Calculated properties

Compound  Symmetry  Case  Functional  Remark  Result  measured
(11-20) KScSe<sub>2</sub> surface  R3m  d<sub>slab</sub> = 17.7 Å  optB88-vdW  -  EA 3.05 eV  -
PbSnSe<sub>2</sub>  R3m  sheet, 4 layers thick  DFT-LDA  doubtful  work function 5.59 eV  -
Ca3Pd2As4  C2/m  (110) surface, 8.1 Å film  optB88-vdW  -  work function 3.86 eV  -
(001) Ti<sub>8</sub>C<sub>2</sub>N surface  C2/m  d<sub>slab</sub> = 4.5 Å  r²SCAN  -  mean distance to the closest neighbouring atom 2.069 Å; geometric slab thickness excluding atomic radii 2.649 Å; smallest interatomic separation 2.031 Å  -
platinum ditelluride  -  sheet  HSE  -  unit-cell edge length a 3.968 Å; vertical distance between the top and bottom atoms 2.764 Å  -
In<sub>2</sub>SeS  P6<sub>3</sub>mc  sheet, 2 layers thick  HISS  -  electron band mass 0.21 m₀  -
KH<sub>3</sub>Cu<sub>2</sub>P<sub>2</sub>O<sub>8</sub>F<sub>2</sub>  C2/m  neutral missing O atom (site 3 of 3), calculated in a cell of 36 atoms  HSE  doubtful  calculated width of the largest electronic gap close to E<sub>F</sub> 2.877 eV  -
PdCuZn<sub>2</sub>  P4/mmm  neutral Cu-on-Zn antisite defect, 32-atom supercell, elemental reference states  DFT-LDA  doubtful: it includes the strain energy of another functional's geometry  E<sub>f</sub> 0.46 eV  -
Pd<sub>3</sub>InAs  P1  neutral missing Pd atom (site 6 of 6), 30-atom supercell, elemental reference states  optB88-vdW  doubtful: it includes the strain energy of another functional's geometry  E<sub>f</sub> 0.96 eV  -
(001) WCr surface  Imma  d<sub>slab</sub> = 12.8 Å  PBEsol+DMFT  -  largest persistent d-electron local moment in the paramagnet 0.370 μB; maximum instantaneous local moment of a d shell 2.021 μB; effective mass enhancement 1.210  -
(110) VWMoRu surface  F-43m  d<sub>slab</sub> = 8.7 Å  r²SCAN  -  E<sub>surf</sub> 2.92 J/m^2  -
NbPtSi  Pnma  -  M06-SX  -  calculated bandgap energy 0.00 eV  -
(010) Ti<sub>2</sub>WCo<sub>3</sub>Ge<sub>3</sub> surface  Amm2  d<sub>slab</sub> = 20.9 Å  GGA-PBEsol  -  near-Fermi-level density of states (DOS, window half-width ≈ 0.2 eV) 0.827 states/eV per atom; spin polarisation of the electronic states near the Fermi level -10.89 %; highest spin moment of any atom 1.008 μB  -
CrPd<sub>2</sub>O<sub>6</sub>  C2/m  sheet, 1 monolayer  HSE  -  net spin moment 0.22 μB/atom  -
(001) YGeBi surface  Cmcm  d<sub>slab</sub> = 10.4 Å  vdW-DF-cx  -  work function 3.88 eV  -
Zr<sub>3</sub>In  -  (0001) film, thickness of about 10 Å, with substitution of the outermost In by Al  DFT-LDA  -  near-Fermi-level density of states (DOS, window half-width ≈ 0.2 eV) 1.516 states/eV per atom  -
LiPd<sub>2</sub>  Fd-3m  neutral missing Pd atom, Li-rich limit, 24-atom supercell  WC  doubtful: it includes the strain energy of another functional's geometry  E<sub>f</sub> 1.44 eV  -
keatite (silica)  -  -  SevenNet-0+D3(BJ) (machine-learned potential)  doubtful: it relaxed to a cell whose proportions differ from the given one's by over 8%  formation energy from the elements -2.85 eV per atom  SiO2 (α-quartz, P3121): formation enthalpy = -911 kJ/mol (298 K)
(11-20) Sr<sub>2</sub>PdAl surface  R3m  d<sub>slab</sub> = 17.4 Å  PET-OMat-S (machine-learned potential)  -  E<sub>surf</sub> 0.53 J/m^2  -
Sn<sub>2</sub>ZrTiS<sub>4</sub>Se<sub>4</sub>  P-1  -  rev-vdW-DF2  -  near-Fermi-level density of states (DOS, window half-width ≈ 0.4 eV) 0.274 states/eV per atom; mixing energy relative to SnZrS<sub>2</sub>Se<sub>2</sub> and SnTiS<sub>2</sub>Se<sub>2</sub> in the C2/m structure 3.772 meV atom⁻¹  -
Pb2Ti4O9F2  C2/m  neutral Ti vacancy (next to 1 F and 5 O), 34-atom cell  HISS  -  calculated occupied-unoccupied gap 1.227 eV; total magnetization of the cell 2 μB; highest spin moment of any atom 0.842 μB  -
BaSn3S4  Pm  Al substituting for Sn (site 3 of 3), 1 in 12  GGA-PBEsol  -  calculated occupied-unoccupied gap 0.000 eV  -
TeSe<sub>2</sub>  C2/m  -  r2SCAN+D3(BJ)  -  hole eff. mass (directional harmonic avg.) 0.142 m₀  -
Mg<sub>5</sub>CdS<sub>6</sub>  C2/m  -  OFR2  -  calculated bandgap energy 2.24 eV  -